We ran DFT-HSE06 on I substituting for Cl in Sr2HFCl2 (P-4m2) (1 in 16) and found that its lattice parameter along the a axis is 4.151 angstrom, its c-axis lattice parameter is 7.054 angstrom, its ⟨d⟩ from the doped site to its 9 NNs is 3.305 angstrom and its ΔV_atom/V_atom is 2.066 %.

We ran DFT-r2SCAN on the Cr_Ag defect in 2H delafossite AgAlO2 (1 in 8) and found that its lattice parameter along the a axis is 2.879 angstrom, its c-axis lattice parameter is 12.23 angstrom, its ⟨d⟩ from the doped site to its 2 NNs is 2.033 angstrom and its ΔV_atom/V_atom is -0.338 %.

We ran DFT-r2SCAN on Cd substituting for Al in CoPt2Al (P4/mmm) (1 in 8) and found that its lattice parameter along the a axis is 3.962 angstrom, its c-axis lattice parameter is 3.582 angstrom, its ⟨d⟩ from the doped site to its 12 NNs is 2.767 angstrom and its ΔV_atom/V_atom is 1.655 %.

We ran DFT-r2SCAN on Sr2Mg4SnGe3 (C222, no. 21) and found that its lattice parameter along the a axis is 6.501 angstrom, its b-axis lattice constant is 6.532 angstrom and its c-axis lattice parameter is 11.49 angstrom.

When Ba2CaPt7Al2 (R-3m) is calculated with DFT-r2SCAN, the lattice parameter along the a axis is 5.625 angstrom and the c-axis lattice parameter is 25.89 angstrom.

We ran DFT-r2SCAN on Fr4AuCl3 (Cmmm, no. 65) and found that its lattice parameter along the a axis is 10.22 angstrom, its b-axis lattice constant is 14.42 angstrom and its c-axis lattice parameter is 5.087 angstrom.

We ran DFT-r2SCAN on MoRh (P4/mmm, no. 123) and found that its lattice parameter along the a axis is 2.728 angstrom, its c-axis lattice parameter is 3.891 angstrom, its crystal density is 11.40 g/cm^3, its ⟨dNN⟩ is 2.728 angstrom and its closest atom–atom distance is 2.728 angstrom.

When the Ir_Nb defect in C15 NbCo2 (1 in 8) is calculated with DFT-PBEsol, the lattice parameter along the a axis is 6.633 angstrom, the ⟨d⟩ from the doped site to its 16 NNs is 2.752 angstrom and the ΔV_atom/V_atom is -0.825 %.

We ran DFT-r2SCAN on the Na_Zn defect in LiNbO3-type ZnGeO3 (R3c, no. 161) (1 in 8) and found that its lattice parameter along the a axis is 5.029 angstrom, its c-axis lattice parameter is 13.06 angstrom, its ⟨d⟩ from the doped site to its 3 NNs is 2.115 angstrom and its ΔV_atom/V_atom is 0.596 %.

We ran DFT-r2SCAN on La2ZnCrO6 (R-3, no. 148) and found that its lattice parameter along the a axis is 5.568 angstrom and its c-axis lattice parameter is 13.28 angstrom.

When the In_Cu defect in hcp Cu (under +1.5% of biaxial strain in the (0001) plane, 1 in 36) is calculated with DFT-PBEsol, the lattice parameter along the a axis is 2.562 angstrom, the c-axis lattice parameter is 4.135 angstrom, the ⟨d⟩ from the doped site to its 12 NNs is 2.619 angstrom and the ΔV_atom/V_atom is 0.892 %.

When the Tl_Hg defect in Cu2HgSnTe4 (I-42m, no. 121) (1 in 5) is calculated with DFT-r2SCAN, the lattice parameter along the a axis is 6.280 angstrom, the c-axis lattice parameter is 12.40 angstrom and the ΔV_atom/V_atom is 0.815 %.

When Ca2PtAu (Fm-3m, no. 225) is calculated with DFT-r2SCAN, the lattice parameter along the a axis is 7.067 angstrom.

We ran DFT-r2SCAN on SrPdZnGe2 (I-4m2, no. 119) and found that its lattice parameter along the a axis is 4.310 angstrom, its c-axis lattice parameter is 10.64 angstrom, its crystal density is 6.800 g/cm^3, its ⟨dNN⟩ is 2.708 angstrom and its closest atom–atom distance is 2.558 angstrom.

When TaMoS2Se2 (P2/m, no. 10) is calculated with r²SCAN+D3(BJ), the lattice parameter along the a axis is 5.763 angstrom, the b-axis lattice constant is 3.322 angstrom, the c-axis lattice parameter is 12.54 angstrom, the crystal density is 6.901 g/cm^3, the ⟨dNN⟩ is 2.465 angstrom and the conventional unit cell angle β is 90.09 deg.

We ran DFT-r2SCAN on Y2Ge5 (Pmmn, no. 59) and found that its lattice parameter along the a axis is 3.903 angstrom, its b-axis lattice constant is 3.999 angstrom, its c-axis lattice parameter is 18.85 angstrom, its crystal density is 6.107 g/cm^3, its ⟨dNN⟩ is 2.669 angstrom and its closest atom–atom distance is 2.467 angstrom.

When the Cd_Sn defect (next to 4 Ag and 8 Cu) in Ag3Cu3Sn2 (P4mm, no. 99) (1 in 8) is calculated with DFT-r2SCAN, the lattice parameter along the a axis is 4.114 angstrom, the c-axis lattice parameter is 7.768 angstrom, the ⟨d⟩ from the doped site to its 12 NNs is 2.828 angstrom and the ΔV_atom/V_atom is -0.562 %.

When the Cu_Pt defect (site 2 of 2) in D022 VPt3 (I4/mmm, no. 139) (1 in 24) is calculated with DFT-r2SCAN, the lattice parameter along the a axis is 3.849 angstrom, the c-axis lattice parameter is 7.903 angstrom, the ⟨d⟩ from the doped site to its 12 NNs is 2.725 angstrom and the ΔV_atom/V_atom is -0.604 %.

When the Au_Pd defect (next to 6 Ag, 2 In and 3 Ni) in PdNiAgIn2 (P3m1, no. 156) (1 in 6) is calculated with DFT-r2SCAN, the lattice parameter along the a axis is 4.432 angstrom, the c-axis lattice parameter is 10.86 angstrom, the ⟨d⟩ from the doped site to its 11 NNs is 2.850 angstrom and the ΔV_atom/V_atom is 0.673 %.

We ran DFT-PBEsol on Sn2GeSiO8 (C2, no. 5) and found that its lattice parameter along the a axis is 7.033 angstrom, its b-axis lattice constant is 7.024 angstrom, its c-axis lattice parameter is 7.670 angstrom, its crystal density is 4.086 g/cm^3, its ⟨dNN⟩ is 1.741 angstrom and its conventional unit cell angle β is 90.37 deg.

We ran DFT-r2SCAN on As substituting for Sb in Nb5Ge2Sb (Fmmm) (1 in 4) and found that its lattice parameter along the a axis is 9.590 angstrom, its b-axis lattice constant is 9.591 angstrom, its c-axis lattice parameter is 12.10 angstrom, its ⟨d⟩ from the doped site to its 10 NNs is 2.805 angstrom and its ΔV_atom/V_atom is -1.263 %.

When As substituting for S (site 1 of 5) in CdZn5S5Se (Cm) (1 in 15) is calculated with DFT-r2SCAN, the lattice parameter along the a axis is 6.727 angstrom, the b-axis lattice constant is 3.884 angstrom, the c-axis lattice parameter is 19.53 angstrom, the ⟨d⟩ from the doped site to its 4 NNs is 2.510 angstrom and the ΔV_atom/V_atom is 0.600 %.

When In4BiTe2 (I41/amd, no. 141) is calculated with DFT-r2SCAN, the lattice parameter along the a axis is 9.785 angstrom and the c-axis lattice parameter is 9.648 angstrom.

We ran DFT-r2SCAN on the Pd_Ag defect in Sc5Co2Ag (Fmmm, no. 69) (1 in 4) and found that its lattice parameter along the a axis is 9.941 angstrom, its b-axis lattice constant is 9.972 angstrom, its c-axis lattice parameter is 12.21 angstrom, its ⟨d⟩ from the doped site to its 10 NNs is 2.970 angstrom and its ΔV_atom/V_atom is -0.800 %.